Calculated properties

DFT (PBEsol) run on Ba2SrRuO6 (space group I4/m), -0.5% biaxial strain in the (001) plane (remark: not the ground state) finished: mean atomic volume = 15.1 Å³ per atom
HSE06 hybrid DFT run on W₂Mo₂Si₇Ge (space group I4mm), P = 3 GPa finished: mean atomic volume = 13.3 Å³ per atom
HSE06 hybrid DFT run on LiCu3TiTe4 (space group P-43m), +4.5% biaxial strain in the (111) plane finished: mean atomic volume = 26.7 Å³ per atom
DFT-LDA run on SnGe₂O₆ (space group P3̄1m) finished: mean atomic volume = 10.2 Å³ per atom